Formula	Symmetry	System	Theory	Result
Cr₃O₄(OH)₂	Cm, no. 8	-	r2SCAN	volume 9.5 Å³/atom
TaNbTe4	P-3m1	-	r2SCAN+D4	volume 27.7 Å³/atom
Ag₁₇Te₂	P1̄, no. 2	-	r2SCAN+rVV10	theoretical band gap 0.00 eV
Ba₂ZnPuO₆	Fm3̄m, no. 225	-	HSE06	theoretical band gap 3.53 eV
ordered CsSr₀.₅Ca₀.₅Br₃	P2₁/c, no. 14	-	r2SCAN+rVV10	formation energy -2.27 eV/atom
Os9Cu	P-3m1	-	PBE	formation energy 0.04 eV/atom
TiSi₅O₁₂	I222, no. 23	-	r2SCAN	theoretical band gap 5.07 eV
ThMgNi₄	F4̄3m, no. 216	-	r2SCAN	density 9.33 g/cm³; energy above competing phases -27 meV/atom; cohesive energy 4.73 eV/atom; states at Fermi level 0.36 per eV per atom
CsSb₂O₃Br	R3m, no. 160	-	r2SCAN+rVV10	density 4.61 g/cm³; energy above competing phases 29 meV/atom; cohesive energy 3.94 eV/atom
NaSiAsO₅	C2/c, no. 15	-	r2SCAN	volume 10.2 Å³/atom
CoF₃ (cobalt(III) fluoride)	Pnma, no. 62	element: Co	PBEsol+U+V	mean U by linear response 6.72 eV; mean V to the ligands by linear response 1.38 eV; d share of the valence-band top by PBEsol+U+V 11 %
Ag₃Zn₂Cl₁₀	R3̄, no. 148	-	r2SCAN+rVV10	formation energy -0.78 eV/atom
Sr2Fe3As4	Ccce	-	r2SCAN	formation energy -0.65 eV/atom
GaTi2TaO8	Pmmm	-	r2SCAN	volume 10.7 Å³/atom
BaAu₂Pb₂	P4/nmm, no. 129	NM calculation	r2SCAN	formation energy -0.53 eV/atom
LaI₂ (lanthanum diiodide)	P2₁/m, no. 11	-	r2SCAN+rVV10	largest atomic moment 0.40 μB; magnetisation 0.00 T; lead of parallel spins over the best other order -3.6 meV per magnetic atom